DFT results

Formula & Space group & Case & Functional & Remark & Result & lab value \\
\hline
SrCaO2 & R-3m & at 4 GPa & rigid-ion Morse (force field) & - & lowest Γ-point phonon frequency excluding acoustic modes (imaginary reported as negative) 176.4 1/cm & - \\
MgCdZn4O6 & R3 & - & CHGNet 0.3.0 (machine-learned potential) & - & lowest Γ-point phonon frequency excluding acoustic modes (imaginary reported as negative) 72.30 1/cm & - \\
cubic Ca3BaO & No. 221 & - & DFT (PBEsol) & - & lowest Γ-point phonon frequency excluding acoustic modes (imaginary reported as negative) -175.0 1/cm & - \\
orthorhombic Ti3TaSi4 & No. 47 & - & DFT (PBE) & - & lowest Γ-point phonon frequency excluding acoustic modes (imaginary reported as negative) 59.10 1/cm & - \\
hexagonal BaSn5 & No. 191 & - & DFT (PBEsol) & - & lowest Γ-point phonon frequency excluding acoustic modes (imaginary reported as negative) 34.65 1/cm & - \\
cubic ZnAg2Sn & No. 225 & - & DFT (PBE) & - & lowest Γ-point phonon frequency excluding acoustic modes (imaginary reported as negative) 75.55 1/cm & - \\
tetragonal Al3Ta2N3O4 & No. 119 & - & MACE-MPA-0 (machine-learned potential) & - & lowest Γ-point phonon frequency excluding acoustic modes (imaginary reported as negative) -290.6 1/cm & - \\
tetragonal Ba3Lu2S6 & No. 139 & - & PET-OMAD-S (machine-learned potential) & - & lowest Γ-point phonon frequency excluding acoustic modes (imaginary reported as negative) 24.47 1/cm & - \\
trigonal Be2BiI & No. 156 & - & PET-OMat-S+D3(BJ) (machine-learned potential) & - & lowest Γ-point phonon frequency excluding acoustic modes (imaginary reported as negative) 36.94 1/cm & - \\
Al8NAs4Sb3 & P3m1 & - & PET-OMat-S (machine-learned potential) & - & lowest Γ-point phonon frequency excluding acoustic modes (imaginary reported as negative) -145.8 1/cm & - \\
In2SeS & - & sheet & DFT (PBE) & - & lowest Γ-point phonon frequency excluding acoustic modes (imaginary reported as negative) 22.78 1/cm & - \\
monoclinic Pt2PdNiSi4 & No. 6 & - & PET-OMat-S (machine-learned potential) & - & lowest Γ-point phonon frequency excluding acoustic modes (imaginary reported as negative) 52.84 1/cm & - \\
platinum diselenide (PtSe2) & - & two-dimensional crystal & DFT (PBEsol) & - & lowest Γ-point phonon frequency excluding acoustic modes (imaginary reported as negative) 167.4 1/cm & - \\
trigonal Ga2AlSbAs2 & No. 156 & - & MACE-MPA-0 (machine-learned potential) & - & lowest Γ-point phonon frequency excluding acoustic modes (imaginary reported as negative) 48.18 1/cm & - \\
cubic K3Bi & Fm-3m & -1% uniaxial strain along [110] & rev-vdW-DF2 & - & lowest Γ-point phonon frequency excluding acoustic modes (imaginary reported as negative) 56.86 1/cm & - \\
PtPdSi2 & P21/m & -3% biaxial strain in the (010) plane, other dimensions held & DFT (PBEsol) & - & lowest Γ-point phonon frequency excluding acoustic modes (imaginary reported as negative) 76.45 1/cm & - \\
RuSi2 & Fm-3m & - & DFT (PBE) & - & lowest Γ-point phonon frequency excluding acoustic modes (imaginary reported as negative) 246.2 1/cm & - \\
orthorhombic hafnium silicate (HfSiO4) & No. 65 & keeping the GeSiO4 lattice & DFT (PBEsol) & - & lowest Γ-point phonon frequency excluding acoustic modes (imaginary reported as negative) -175.4 1/cm; mean electronic dielectric constant ε∞ 4.226; long-wavelength index of refraction (isotropic average) 2.056 & unstrained HfSiO4 (phase not stated): electronic permittivity 3.8 \\
M'-type yttrium tantalate & - & - & r2SCAN meta-GGA & - & lowest Γ-point phonon frequency excluding acoustic modes (imaginary reported as negative) 119.6 1/cm & - \\
trigonal GaAlNP & No. 156 & - & DFT (PBE) & - & lowest Γ-point phonon frequency excluding acoustic modes (imaginary reported as negative) 133.1 1/cm & - \\
2H-silver gallium oxide & No. 194 & - & DFT (PBE) & - & lowest Γ-point phonon frequency excluding acoustic modes (imaginary reported as negative) 37.19 1/cm; mean electronic dielectric constant ε∞ 6.191; long-wavelength index of refraction (isotropic average) 2.488; birefringence (ne − no) -0.089 & - \\
tetragonal ordered Si0.5Ge0.25Sn0.25 & No. 115 & (001) in-plane biaxial strain of +1.2% & DFT-LDA & - & lowest Γ-point phonon frequency excluding acoustic modes (imaginary reported as negative) 73.03 1/cm & - \\
cubic Y4As2Te3 & No. 215 & - & PET-MAD-S 1.6 (machine-learned potential) & - & lowest Γ-point phonon frequency excluding acoustic modes (imaginary reported as negative) 25.36 1/cm & - \\
orthorhombic potassium niobate (KNbO3) & No. 38 & initial structure: Pm & DFT (PBE) & - & lowest Γ-point phonon frequency excluding acoustic modes (imaginary reported as negative) 35.42 1/cm; mean electronic dielectric constant ε∞ 5.136; long-wavelength index of refraction (isotropic average) 2.266 & electronic permittivity 4.5 (single crystal, at 1060 nm, square of refractive index at 1.06 um), refractive index 2.33 (at 633 nm) \\
monoclinic MgPb4S3Se2 & No. 8 & - & PET-OMAD-S (machine-learned potential) & - & lowest Γ-point phonon frequency excluding acoustic modes (imaginary reported as negative) 39.04 1/cm & - \\
cubic cesium lead fluoride & No. 221 & under uniaxial strain of +1% in the [001] direction & DFT (PBEsol) & - & lowest Γ-point phonon frequency excluding acoustic modes (imaginary reported as negative) -80.13 1/cm & - \\
trigonal ordered InSe0.75S0.25 & No. 156 & - & PBE+D3(BJ) & - & lowest Γ-point phonon frequency excluding acoustic modes (imaginary reported as negative) 15.46 1/cm & - \\
tetragonal ordered InP0.5As0.5 & No. 115 & under uniaxial strain of +4.5% in the [001] direction & RPBE & - & lowest Γ-point phonon frequency excluding acoustic modes (imaginary reported as negative) 59.78 1/cm & - \\
Cu2WS4 & - & sheet, +2% biaxial strain in its plane & PET-OMat-S (machine-learned potential) & - & lowest Γ-point phonon frequency excluding acoustic modes (imaginary reported as negative) 91.07 1/cm & - \\
rutile tin dioxide & No. 136 & uniaxial ε_[001] = -3%, ε⊥ = 0 & DFT (PBEsol) & doubtful & lowest Γ-point phonon frequency excluding acoustic modes (imaginary reported as negative) 70.83 1/cm & - \\
zinc-blende CdTe & F-43m & +2% biaxial strain in the (111) plane & DFT (PBE) & - & lowest Γ-point phonon frequency excluding acoustic modes (imaginary reported as negative) 123.4 1/cm & - \\
trigonal ordered Ge0.25Si0.75 & No. 156 & - & r2SCAN meta-GGA & - & lowest Γ-point phonon frequency excluding acoustic modes (imaginary reported as negative) 93.08 1/cm & - \\